| crystal | symmetry | case | functional | remark | result |
|---|---|---|---|---|---|
| SrRhSn | P4/nmm | neutral Rh vacancy, 24-atom cell | TASK | - | mean density of states in a window of roughly ±0.4 eV centred on E<sub>F</sub> 0.628 states/eV per atom |
| xenotime-type ScAsO<sub>4</sub> | - | - | WC | - | calculated max. energy gap near E<sub>F</sub> 3.716 eV; calculated ε(lowest unoccupied) − ε(highest occupied) 3.716 eV |
| Mg<sub>2</sub>Zn<sub>4</sub>S<sub>3</sub>Se<sub>3</sub> | #8 | neutral antisite sulfur on the selenium sublattice (S<sub>Se</sub>) (next to 4 Zn), 48-atom cell, from the pure elements | r2SCAN+D4 | doubtful: it includes the strain energy of another functional's geometry | defect formation enthalpy ΔH<sub>f</sub> -0.28 eV |
| Hf6Zr2N | Fm-3m | Mo substituting for Hf, 1 in 24 | GGA-PBEsol | - | mean density of states in a window of roughly ±0.4 eV centred on E<sub>F</sub> 1.050 states/eV per atom |
| scheelite-type CaMoO<sub>4</sub> | - | gadolinium substitutional on calcium (Gd<sub>Ca</sub>), 1 in 4 | PBEsol+SOC | doubtful | max. atomic spin moment m<sub>s</sub> 6.702 μB; max. abs. orbital moment on a single atom 0.122 μB |
| Ca<sub>3</sub>NiCu | #11 | - | r2SCAN meta-GGA | - | mean bond length at the Ni site for 9-fold coordination 3.163 Å |
| Hf<sub>2</sub>In<sub>5</sub> | #127 | - | r2SCAN meta-GGA | - | atomic volume 23.2 Å3/atom |
| Cd<sub>5</sub>ZnS<sub>4</sub>Se<sub>2</sub> | #25 | neutral vacant cadmium site (Va<sub>Cd</sub>) (next to 3 S and 1 Se), 24-atom cell, from the pure elements | BEEF-vdW | doubtful: it includes the strain energy of another functional's geometry | defect formation enthalpy ΔH<sub>f</sub> 3.50 eV |
| AsO<sub>2</sub> | - | bromine substitutional on oxygen (Br<sub>O</sub>) (site 1 of 3) in a sheet, 1 in 16 | optPBE-vdW | doubtful: it includes the strain energy of another functional's geometry | energy of substitution 0.91 eV |
| MgZnIn | - | slab cut parallel to the (11-20) plane, about 9 Å thick | vdW-DF3-opt1 | - | vacuum work function 4.25 eV |
| Fe7Co | Fmmm | - | PET-OMat-S (machine-learned potential) | - | E<sub>form</sub> 0.09 eV per atom |
| HfFe<sub>2</sub>Ge | #225 | neutral vacant germanium site (Va<sub>Ge</sub>), 32-atom cell | GGA-PBEsol | doubtful: the moment doesn't fit the electron count, so bands are partly filled on this k-mesh | calculated ε(lowest unoccupied) − ε(highest occupied) 0.000 eV |
| Na2ScCrO4 | P2/m | Co substituting for Cr, 1 in 4 | HSE06 hybrid DFT | doubtful: the run may have ended in a false, metastable or unconverged electronic or spin state | calculated max. energy gap near E<sub>F</sub> 2.957 eV; calculated ε(lowest unoccupied) − ε(highest occupied) 2.957 eV; cell spin magnetic moment 9 μB; max. atomic spin moment m<sub>s</sub> 2.880 μB |
| Ca<sub>2</sub>MgWN<sub>4</sub> | #31 | (1 1 0)-oriented surface, 9.5 Å film | r2SCAN meta-GGA | - | E<sub>surf</sub> 0.85 J/m² |
| Au<sub>5</sub>Zn<sub>2</sub>Al<sub>2</sub> | #12 | - | HSE06 hybrid DFT | doubtful: it includes the strain energy of another functional's geometry | E<sub>form</sub> -0.27 eV per atom |
| Ba<sub>2</sub>Ir<sub>3</sub>AgSn<sub>4</sub> | #21 | aluminum substitutional on tin (Al<sub>Sn</sub>) (site 1 of 3), 1 in 12 | OFR2 | - | mean density of states in a window of roughly ±0.4 eV centred on E<sub>F</sub> 0.684 states/eV per atom |